Computed values

Formula; Space group; Theory; Total magnetic moment per atom [μB/atom]
MgNiGe; Pnma, orthorhombic; r²SCAN; 0.0